compound; space group; case; theory; remark; result
BaNiIrO₆; P312; Mössbauer signal from 193Ir nuclei; r2SCAN; -; "Ir quadrupole splitting 1.64 mm/s; Vzz at the Ir nucleus 10.6 ×10²¹ V/m²; electric field gradient asymmetry η at the iridium nucleus 0.06"
Rb3NdBi2Se6; C2/m; -; HSE06; 4f levels left out; "theoretical band-gap energy (incl. SOC) 1.98 eV; theoretical direct band gap with SOC 2.03 eV"